Calculated properties

Within PBE+D3(BJ), cubic perovskite AlBiO₃ [Pm3̄m] is found to have an average volume per atom of 10.7 A^3/atom.
rhombohedral PbHfCSn [R3m] (pressurized to 1 GPa) was studied in DFT-PBEsol, where its density of states N(E) averaged over approximately E_F ± 0.2 eV equals 0.605 states/eV per atom and its mean carrier speed at the Fermi energy equals 5.294 10⁵ m/s.